{"compound": "(111) facet of CaF2", "system": "reaction Ca(Me2amd)2* → Ca vacancy + Ca(Me2amd)2(g) (Me2amd = N,N'-dimethylacetamidinate) at a top Ca atom (originally bonded to 7 F), 1.52 nm² cell", "method": "r²SCAN+rVV10", "remark": "not checked against measurements; a state may be metastable", "desorption energy (E_des) of the etch product [eV]": 4.68}
{"compound": "α-AlF3(01-12) at its sixfold site", "system": "reaction Al(NMe2)* + 2 F* → Al vacancy + AlF2(NMe2)(g) at a top Al atom (originally bonded to 6 F), 1.92 nm² cell", "method": "HSE06-D3(BJ)//r²SCAN+rVV10", "remark": "not checked against measurements", "desorption energy (E_des) of the etch product [eV]": 5.00}
{"compound": "(110) facet of CuCl", "system": "reaction Cu(CH3)* → Cu vacancy + Cu(CH3)(g) at a top Cu atom (originally bonded to 3 Cl), 1.60 nm² cell", "method": "r²SCAN+rVV10", "remark": "not checked against measurements; the whole slab distorted, so it may not be the real surface", "desorption energy (E_des) of the etch product [eV]": 2.62}
{"compound": "(111) facet of SrF2", "system": "reaction Sr(dmae)* + F* → Sr vacancy + SrF(dmae)(g) (dmae = 2-dimethylaminoethoxide) at a top Sr atom (originally bonded to 7 F), 1.29 nm² cell", "method": "HSE06-D3(BJ)//r²SCAN+rVV10", "remark": "not checked against measurements", "desorption energy (E_des) of the etch product [eV]": 6.72}